Simulation summary

formula, case, functional, remark, highest harmonic frequency from a partial Hessian of the defect atoms only [cm⁻¹], Bader charge q_Bader of that N [e]
substitutional nitrogen impurity (N_O) in low-density (5.24 g cm⁻³) amorphous InGaZnO4, "charge -1, as a nitride ion, with N bonded to Ga at 1.86 Å, Zn at 1.95 Å, Zn at 1.96 Å, In at 2.12 Å", r2SCAN meta-GGA, a learned potential made the glass, 741, -1.58